Calculated properties

antiparallel bilayer of CdI2-type ZnBr2 on PtSe2 with its upper layer shifted 1/6 of the cell's long diagonal from AbC CbA stacking, sites lettered from the bottom, anions in capitals, strained to a common lattice, AbC AcB is at 1/3
functional: r2SCAN+rVV10
remark: not checked against measurements
E − E(AbC AcB): 36.88 meV per unit cell
vertical separation between the closest atomic planes of neighboring layers: 3.598 angstrom
potential step (top vacuum minus bottom vacuum): 123.3 mV

antiparallel bilayer of CdI2-type ZnBr2 on ZrS2 midway between AbC AcB and AbC BaC stacking, sites lettered from the bottom, anions in capitals, strained to a common lattice
functional: LDA
remark: not checked against measurements
E − E(AbC AcB): 18.42 meV per unit cell
vertical separation between the closest atomic planes of neighboring layers: 3.101 angstrom
potential step (top vacuum minus bottom vacuum): 142.8 mV